Simulation summary

Calculations on the reaction MoCl5 → MoCl4* + Cl* on bare Ru(0001) (1.01 nm² cell) with RPBE//r2SCAN+rVV10 (remark: not checked against measurements) yield a reaction energy (from the separated reactants to the adsorbed products, with the surface annealed) of -3.42 eV. With r2SCAN+rVV10//rev-vdW-DF2, we obtain for the surface reaction Co(CO)2_ads → Co(CO)_ads + CO_ads at the Al/Co-terminated (110) surface of CoAl (remark: this method puts whole depositions too far uphill; the energy of spin polarization is rev-vdW-DF2's; the slab's lower magnetic state isn't used) a reaction energy (each species adsorbed separately) of 0.18 eV. Calculations on the etch step *ReCl4 + *Cl → ReCl5(g) (the Re is an adatom, and takes Cl from the terrace) on Re(0001) with 1.0×10¹⁴ Cl/cm² on its terrace (1.05 nm^2 surface supercell) with rev-vdW-DF2//r2SCAN+rVV10 (remark: not checked against measurements; the open-shell product is less sure) yield a reaction energy (to the separated products) of 5.93 eV. Calculations on C2H5* → CH3* + CH2* on the Si-terminated ZrSi2(021) surface (c < a < b) with r2SCAN+rVV10//rev-vdW-DF2 (remark: not checked against measurements) yield a reaction energy (each species adsorbed separately) of -0.23 eV. Calculations on the reaction Ru(C2H5)Cl3* + H* → RuCl3* + C2H6* on Al-terminated RuAl(100) with rev-vdW-DF2 (remark: this method puts whole depositions too far uphill; a bond is so stretched that an adsorbate may be little more than its pieces) yield a reaction energy (each species adsorbed separately) of 0.36 eV. Calculations on the reaction cyclo[CH(O)CHCHCHCHCH]* → C6H6* + O* on Mo(110) with rev-vdW-DF2 (remark: not checked against measurements) yield a reaction energy (each species adsorbed separately) of -1.86 eV. Calculations on SiCl2(ads) → SiCl(ads) + Cl(ads) on the W(110) surface with RPBE//rev-vdW-DF2 (remark: not checked against measurements) yield a reaction energy (each species adsorbed separately) of -1.43 eV. With ωB97M-V//r2SCAN+rVV10, we obtain for the etch step (*N)2(*NH)SiF + COF2(g) → (*N)2SiF2 + *NH(COF) (COF2 breaking the Si-N back bond (to *NH)) on NH2/NH-terminated β-Si3N4(0001) (6.0 and 6.0 nm⁻², respectively) (1.50 nm^2 surface supercell) (remark: not checked against measurements; other bonds change too) a reaction energy (from the separated reactants to the product, at the best site found) of 0.74 eV. With optB88-vdW//r2SCAN+rVV10, we obtain for the reaction O-H* + Hf(NMe2)4 → O-Hf(NMe2)3* + HNMe2 (Hf(NMe2)4 = tetrakis(dimethylamido)hafnium) at a full inhibitor layer of butanethiol (bound by BuSH + OH* → C4H9S* + H2O; 3.1 per nm²), less one molecule per cell, on amorphous Ta2O5 surface bearing 4.7 OH groups per nm² (simulation cell cross-section 1.27 nm²) (remark: not checked against measurements; one patch of a glass that a learned potential made; other bonds change too; the slab has a lower form) a reaction energy (from the separated reactants to the adsorbed products) of -3.70 eV and a reaction energy (from the separated reactants to the separated products) of -1.76 eV. Calculations on the reaction cyclo[CH(O)CH2CHCHCHCH2CH2CH]* → cyclo[CH2CH2CHCHCH2CHCHCH]* + O* on Cu(111) with r2SCAN+rVV10//rev-vdW-DF2 (remark: not checked against measurements) yield a reaction energy (each species adsorbed separately) of -0.06 eV. With RPBE//rev-vdW-DF2, we obtain for the reaction SiOCH(CH2N(CH3)2)(CH3)* → dmap* + Si* on Ni/Si-terminated NiSi(010) (axes b < a < c) (dmap: 1-dimethylamino-2-propoxide) (remark: not checked against measurements) a reaction energy (each species adsorbed separately) of -0.09 eV. Calculations on the reaction SiH2Cl* → SiHCl* + H* (decomposition of an adsorbed fragment; the group's H moves to a surface Ge atom that is bonded to its site, and its Si atom bonds to a surface Ge atom that is bonded to its site) at neighbouring atoms of two dimers in one row (Ge-SiH2Cl and Ge-Cl) on otherwise clean Ge(001)-2×1 (2.56 nm² cell) with HSE06-D3(BJ)//r2SCAN+rVV10 (remark: not checked against measurements) yield a reaction energy (to the product, at the best site found) of -0.13 eV. Calculations on N(CH3)2 ligand loss, Al(N(CH3)2)F2* → AlF2* + N(CH3)2*, on the Al/Ni-terminated (110) face of NiAl with rev-vdW-DF2 (remark: this method puts whole depositions too far uphill) yield a reaction energy (each species adsorbed separately) of 0.83 eV. Calculations on the reaction chd* → cyclo[CH2CHCHCHCHCH]* + H* on Al-terminated Al3Ti(110) (chd: 1,3-cyclohexadiene) with rev-vdW-DF2 (remark: not checked against measurements) yield a reaction energy (each species adsorbed separately) of 0.13 eV. With r2SCAN+rVV10, we obtain for the reaction O-H* + Ru(EtCp)2 → O-Ru(EtCp)* + EtCpH (Ru(EtCp)2 = bis(ethylcyclopentadienyl)ruthenium) at a full inhibitor layer of butyltrihydroxysilane (bound by Si(nBu)(OH)3 → SiC4H11O3* + H*; 2.8 per nm²) on methylated amorphous SiO2 with 2.8 Si-CH3/nm² and 1.4 OH/nm² (model of SiOCH) (simulation cell cross-section 1.45 nm²) (remark: not checked against measurements; one patch of a glass that a learned potential made; the slab may have a lower form) a reaction energy (from the separated reactants to the adsorbed products) of 1.62 eV and a reaction energy (from the separated reactants to the separated products) of 2.74 eV. With RPBE//rev-vdW-DF2, we obtain for the reaction Co(CH3CH(CH3)NCHCNCH(CH3)CH3)* → Co* + CH3CH(CH3)NCHCNCH(CH3)CH3* on Si-terminated CoSi2(111) (remark: this method puts whole depositions too far uphill) a reaction energy (each species adsorbed separately) of 0.13 eV. Calculations on CH3C(O)2CHC(CH3)O(ads) → CH3C(O)2CHC(CH2)O(ads) + H(ads) on the Rh(211) surface with r2SCAN+rVV10//rev-vdW-DF2 (remark: not checked against measurements; the slab's lower magnetic state isn't used) yield a reaction energy (each species adsorbed separately) of -0.58 eV. With HSE06-D3(BJ)//r2SCAN+rVV10, we obtain for the reaction Cl* + H* → HCl(g) (recombinative desorption) at neighbouring atoms of two dimers in one row (Si-Cl and Si-H) on otherwise uncovered silicon (001) surface with 2×1 periodicity (periodic surface cell, 2.36 nm²) (remark: not checked against measurements) a reaction energy (to the separated products) of 2.67 eV. With rev-vdW-DF2, we obtain for loss of one H atom from adsorbed NH2 to the surface, forming NH* and H*, on Si-terminated MoSi2(112) in the tetragonal phase (remark: not checked against measurements) a reaction energy (each species adsorbed separately) of -0.12 eV. Calculations on the reaction O-[C6H11]* + HfCp(NMe2)3 → O-Hf(C5H5)(NMe2)2* + [C6H11]NMe2 (HfCp(NMe2)3 = (cyclopentadienyl)tris(dimethylamido)hafnium) at a full inhibitor layer of 3-hexyne (bound by hexyne + H* → C6H11*; 2.5 per nm²) on amorphous HfO2 surface bearing 6.7 OH groups per nm² (simulation cell cross-section 1.19 nm²) with HSE06-D3(BJ)//r2SCAN+rVV10 (remark: not checked against measurements; one patch of a glass that a learned potential made) yield a reaction energy (from the separated reactants to the adsorbed products) of -0.70 eV. With RPBE//rev-vdW-DF2, we obtain for CH2CH(ads) → CH2C(ads) + H(ads) on the Ir(111) surface (remark: not checked against measurements) a reaction energy (each species adsorbed separately) of -0.42 eV. Calculations on the reaction O-H* + Hf(MeCp)2Me2 → O-Hf(MeCp)Me2* + MeCpH (Hf(MeCp)2Me2 = dimethylbis(methylcyclopentadienyl)hafnium) on amorphous Al2O3 surface bearing 7.2 OH groups per nm² (simulation cell cross-section 2.22 nm²) with HSE06-D3(BJ)//r2SCAN+rVV10 (remark: not checked against measurements; one patch of a glass that a learned potential made; the slab has a lower form) yield a reaction energy (from the separated reactants to the adsorbed products) of -1.12 eV, a reaction energy (from the separated reactants to the separated products) of -0.40 eV and a desorption energy of the gaseous product of 0.72 eV. With RPBE//rev-vdW-DF2, we obtain for Ta(NH3)F5* dissociation into TaF5* + NH3* on the nitrogen-terminated (10-11) surface of ε-TaN (remark: this method puts whole depositions too far uphill) a reaction energy (each species adsorbed separately) of -0.54 eV. Calculations on *SiCl2OH → *SiClOH + *Cl on Mo3Si(110) (Si-terminated) with RPBE//rev-vdW-DF2 (remark: not checked against measurements) yield a reaction energy (each species adsorbed separately) of 0.23 eV.